DFT results

| compound | space group | system | method | remark | result | experimental value |
|---|---|---|---|---|---|---|
| As6Cs2Na15Rb | No. 157 | - | r²SCAN | doubtful: the gap is so narrow that the bands may be inverted | harmonic average of the effective mass of holes over crystal directions 0.881 m_0 | - |
| BaCaInZn | No. 216 | neutral H_i, 32-atom supercell, referenced to the pure elements | SOGGA | doubtful: it includes the strain energy of another functional's geometry | formation enthalpy -0.33 eV | - |
| Cu3Ta4 | No. 191 | - | PBEsol | - | density of states N(E) averaged over approximately EF ± 0.4 eV 0.793 states/eV per atom | - |
| palladinite (palladium oxide) | - | neutral H_i, in the oxygen-rich limit, using a cell of 32 atoms | r²SCAN | - | formation enthalpy 0.38 eV | - |
| Cr6AlP | Pm-3 | Cu substituting for Cr, 1 in 24 | PBEsol | - | ΔE_sub 1.73 eV | - |
| AgCrPd14 | No. 123 | neutral Va_Pd (site 1 of 5), cell size N_atoms = 32 | HSE06 | - | density of states N(E) averaged over approximately EF ± 0.4 eV 0.588 states/eV per atom; DOS spin polarization near EF -60.83 %; highest spin magnetic moment among all atomic sites 3.621 μB | - |
| Cd7S2Se3Te2 | Cm | As substituting for Te (site 2 of 2), 1 in 6 | r2SCAN+D4 | doubtful: the smearing may have much effect on the result | net spin magnetic moment per cell 0.000 μB; highest spin magnetic moment among all atomic sites 0.000 μB | - |
| Mo3Nb2W6(100) slab | No. 12 | 14.2-Å-thick slab | BEEF-vdW | - | E_vac − EF 4.39 eV | - |
| PtS10Sn2Zr2 | No. 164 | Sc_Zr, substituted fraction x = 1/6 | r2SCAN+D3(BJ) | - | lattice parameter a 3.639 Å; c 28.28 Å; average distance from the impurity site to the 6 nearest atoms 2.557 Å; per-atom volume change ΔV/V0 -1.428 % | - |
| Al2InN3Zr6 | No. 63 | - | PBEsol | - | E_form -1.22 eV atom⁻¹ | - |
| Pb8SSe5Te2 | No. 22 | - | EV93 | doubtful | harmonic average of the effective mass of holes over crystal directions 0.135 m_0 | - |
| Ba3Nb2O9Sr | No. 164 | Y_Ba (12-fold site), substituted fraction x = 1/9 | r²SCAN | - | ΔE_sub 1.27 eV | - |
| AlMg4Pd | - | (100)-cut slab, ~10 Å thick, outermost Mg replaced by In | rev-vdW-DF2 | - | density of states N(E) averaged over approximately EF ± 0.2 eV 0.408 states/eV per atom | - |
| BaFe2P4Rh2Sr | No. 21 | - | HSE06 | - | isotropic aggregate VP 5.412 km s⁻¹; transverse wave speed cT in a polycrystalline solid 3.143 km s⁻¹; Debye temperature derived from elastic moduli 396.4 K | - |
| ordered Zr0.75Ti0.25N | No. 139 | C_N (next to 1 Ti and 5 Zr), substituted fraction x = 1/16 | HSE06 | - | ΔE_sub 1.32 eV | - |
| S3TiV | No. 11 | - | HISS | doubtful: the cells may be in different spin or electronic states, so their differences needn't come from the stated change | density of states N(E) averaged over approximately EF ± 0.4 eV 0.386 states/eV per atom | - |
| Mg6Ag2Ga | P-3m1 | - | rVV10 | doubtful | density of states N(E) averaged over approximately EF ± 0.4 eV 0.295 states/eV per atom | - |
| cesium hexachloroselenate(110) slab | No. 225 | 3.6-Å-thick slab | HSE12s | - | calculated energy gap 3.88 eV | - |
| BeP2 | P41212 | (001) surface, 8.5 Å film | HSEsol | - | VBM depth below vacuum 5.94 eV | - |
| CuLa2Mg4Pt(010) slab | No. 38 | 6.5-Å-thick slab | r2SCAN+SOC | - | E_vac − EF 3.15 eV | - |
| nickel germanate | No. 227 | Mn_Ge, substituted fraction x = 1/8 | HSE06 | doubtful | calculated largest energy gap near the Fermi level 2.223 eV; calculated gap between the highest occupied and lowest unoccupied levels 1.524 eV; net spin magnetic moment per cell 29 μB; highest spin magnetic moment among all atomic sites 2.932 μB | - |
| C2TiV2 | No. 71 | - | r²SCAN | - | lattice parameter a 2.997 Å; lattice constant b 4.008 Å; c 9.201 Å; calculated density 5.222 g/cm³; nearest-neighbor distance averaged over all atoms 2.034 Å; closest atom–atom distance 2.008 Å | - |
| AsBaGe(11-20) slab | No. 187 | 9.2-Å-thick slab | optB88-vdW | - | density of states N(E) averaged over approximately EF ± 0.2 eV 0.372 states/eV per atom | - |
| black phosphorus (P) | - | - | r2SCAN+D3(BJ) | - | K0 35 GPa | bulk modulus 30.4 GPa (black, 298 K, isothermal) |
| germanium disulfide | No. 137 | Te_S, substituted fraction x = 1/16 | rVV10 | - | ΔE_sub 0.96 eV | - |
| BiIn2O5 | No. 15 | - | HSE06 | doubtful: it includes the strain energy of another functional's geometry | E_form -1.24 eV atom⁻¹ | - |
| SrMg2AuGa | I4mm | Ca substituting for Mg, 1 in 10 | HSE06 | - | ΔE_sub 0.23 eV | - |
| Ag2Al3La | No. 191 | neutral Al_i, 36-atom supercell, referenced to the pure elements | PBEsol | - | formation enthalpy 1.74 eV | - |
| InSiTe3 | No. 162 | Cu_In, substituted fraction x = 1/6 | mBEEF | doubtful: it includes the strain energy of another functional's geometry | ΔE_sub 1.83 eV | - |
| Hg2S5Se3Zn6 | No. 160 | Cl_Se (site 1 of 3), substituted fraction x = 1/9 | HSE06 | - | ΔE_sub 1.24 eV | - |
| AgCuScY | No. 216 | - | HSE06 | doubtful | mean magnitude of the group velocity on the Fermi surface 5.340 10⁵ m/s | - |
| C2CoNb | No. 123 | - | r2SCAN+rVV10 | - | density of states N(E) averaged over approximately EF ± 0.4 eV 0.429 states/eV per atom | - |